Computed values

## reaction Mo(C6H6)* + O* → Mo* + cyclo[CH(O)CHCHCHCHCH]* on Mo(111)
optB88-vdW//rev-vdW-DF2 results
remark: this method puts whole depositions too far uphill
reaction energy for separately adsorbed reactants and products: 1.65 eV

## Al(Me-amd)Cl₂ adsorption on the Al/Rh-terminated (110) surface of RhAl, Me-amd: N,N'-dimethylacetamidinate
r2SCAN+rVV10//rev-vdW-DF2 results
remark: the same calculation in rev-vdW-DF2 missed its lab check
chemisorption or physisorption energy (negative if bound): -2.07 eV
ΔE_form, energy zero set by solid Al and CH₄, NH₃, HCl and H₂ gases: -0.67 eV

## single Ni atom on freestanding pristine monolayer 1T-ZrS₂
HSE06+rVV10 on r2SCAN+rVV10 geometries results
remark: not checked against measurements
energy barrier for passing through the monolayer from the landing site: 2.49 eV

## reaction Ru(tmm)(CO)3* → Ru(CH2C(CH)CH2)(CO)3* + H* on Ru(0001) precovered with 1.9 tmm per nm², 1.59 nm² cell, tmm: trimethylenemethane
optB88-vdW//rev-vdW-DF2 results
remark: the same calculation in rev-vdW-DF2 missed its lab check on clean surfaces' barriers
activation barrier relative to the adsorbed reactant: 0.51 eV
transition-state energy relative to the gas-phase reactant: -2.52 eV
change in transition-state energy from the clean surface, with both energies relative to the gas: 0.21 eV

## hydrolytic scission of the Si–N linkage of Si(NH₂)₃-NH₂, a molecular model of silicon nitride, facilitated by 1,2-diaminoethane in aqueous medium, associative pathway, 3 additional explicit waters, etchant concentration 1 mol/L
B3LYP-D4/C-PCM results
remark: this method missed its lab check; ωB97M-V's Si-N barriers are far below those from measured etch rates
Gibbs free energy at 25 °C of the upper point relative to the lower point (points taken from the ωB97M-V barrier): 61.7 kJ mol⁻¹

## prereaction complex for the ligand exchange Zn(C₂H₅)₂(g) + AlI₃(g) → Zn(C₂H₅)I(g) + Al(C₂H₅)I₂(g), spin-zero state
ωB97X-D3(BJ) results
Mayer bond order of the extra hydrogen–aluminum bond connecting the two reactant fragments: 0.15
Hirshfeld fragment charge (first reactant): 0.02 e

## gas-phase reaction AlH2(hfac) → AlH(hfac) + H, hfac: hexafluoroacetylacetonate
a collision-limit estimate on r2SCAN-D4//PBE0-D3(BJ) with Lindemann falloff results
remark: not checked against measurements
log10(k_max / s⁻¹) at 300 °C in 100 Pa N₂, with k_max an upper bound on the rate constant: -7.5

## bare Ru(0001) versus amorphous HfO2 with 6.7 OH per nm², initial uptake of MoO2Cl2 after the inhibitor acetylacetone (enol) (100 Pa; a full layer wherever it stays), precursor at 10 Pa
transition-state theory on rev-vdW-DF2//r2SCAN+rVV10 (no better than guessing on published processes) results
remark: this method missed its lab check on sticking probabilities; first steps on ideal surfaces, not a film's selectivity; one patch of a glass that a learned potential made; this approach missed its lab check on selectivity; uptake on HfO2 is rough; uptake on Ru(0001) may be too high
log10 of the uptake rate ratio of Ru(0001) to HfO₂ at 250 °C: 9.4

## hydroxylated monoclinic ZrO₂(-111) with 4.5 bridging OH nm⁻², reaction C6H6N* + H2 → aniline + H* at a full inhibitor layer of aniline (bound by aniline + OH* → C6H6N* + H2O; 2.3 per nm²), 1.33 nm² surface unit cell, gas-phase pressure of 10 Pa
transition-state theory on ωB97M-V//r2SCAN+rVV10 results
remark: r2SCAN+rVV10 missed its lab check on layers' densities and losses; with estimated vibrations
base-10 logarithm of the unimolecular rate constant from the adsorbed state in s⁻¹ at 250 °C: 0.9

## indium gallium zinc oxide (P2/m, No. 10), Mg_Zn–V_Zn center, Ga and Zn ordered in rows, charge -1, spin 1/2, about C1 symmetry, nucleus: O with 1 Ga at 1.89 Å and 1 Zn at 1.99 Å, with the most spin
PBEsol on HSE06 geometries results
remark: this charge is never the stable one
isotropic ¹⁷O hyperfine constant A_iso: -21.3 MHz
¹⁷O anisotropic hfi parameter (A∥ − a)/2: -83.9 MHz
¹⁷O quadrupolar coupling constant CQ: -7.47 MHz
site spin magnetisation (Voronoi-cell integration): 0.571 electrons

## 2H-WS2 (P63/mmc), Gd on W's site
DD-RSH-CAM results
remark: a charge may not be stable; this method missed its lab check
lowest stable charge state q: -3 e

## Hf(NH₂)Cl* fragmentation step giving HfCl* + NH₂* on a HfN(100) slab with an Hf/N mixed termination
rev-vdW-DF2 results
remark: this method puts whole depositions too far uphill; the program warned about an electronic state
reaction energy for separately adsorbed reactants and products: 1.48 eV